Calculated properties

PBE predicts that the (11-20) surface of Ga2CO (P3m1) (10.0 Å film) has a surface energy γ of 1.0 J/m2.
PBEsol+D3(BJ) predicts that a (1 0 0)-oriented Ga2AlP3 surface (I-4m2, No. 119) (t_film = 7.7 Å) (remark: doubtful: it includes the strain energy of another functional's geometry) has a surface energy γ of 1.2 J/m2.
PET-MAD-S 1.6 (machine-learned potential) gives a (11-20)-oriented ordered In0.6Al0.4As surface (R3m, No. 160) (t_film = 4.2 Å) a surface energy γ of 0.5 J/m2.
PBE gives a (0001)-oriented TaGe2 surface (P6_222, No. 180) (t_film = 9.0 Å) (remark: doubtful: it includes the strain energy of another functional's geometry) a surface energy γ of 1.7 J/m2.
PBEsol predicts that a (1 0 0)-oriented PbSbS2Br surface (C2/m, No. 12) (t_film = 20.5 Å) has a surface energy γ of 0.3 J/m2.
SevenNet-l3i5 (machine-learned potential) predicts that a (1 1 0)-oriented zinc blende CdO surface (t_film = 7.2 Å) has a surface energy γ of 0.7 J/m2. As measured, CdO (Fm-3m) has a mean surface energy of 0.5 J/m² (rough surface enthalpy from heat of dissolution of powder, heat of solution calorimetry).
PET-MAD-S 1.6 (machine-learned potential) predicts that a (1 0 0)-oriented IrSbS surface (Pmn2_1, No. 31) (t_film = 3.8 Å) has a surface energy γ of 1.0 J/m2.
PBEsol predicts that a (11-20)-oriented ZnGeN2 surface (R3m, No. 160) (t_film = 4.8 Å) has a surface energy γ of 1.5 J/m2.
PBE gives a (11-20)-oriented In2NP surface (P3m1, No. 156) (t_film = 5.8 Å) a surface energy γ of 0.5 J/m2.
LDA predicts that the (001) surface of InBi (P4/nmm) (15.0 Å film) (remark: doubtful: it includes the strain energy of another functional's geometry) has a surface energy γ of 0.3 J/m2.
Stillinger-Weber (force field) predicts that a (11-20)-oriented CdHgSSe surface (R3m, No. 160) (t_film = 8.4 Å) has a surface energy γ of 0.7 J/m2.
PBEsol gives the (010) surface of In2Ga2AlP5 (Cm) (5.9 Å film) a surface energy γ of 0.8 J/m2.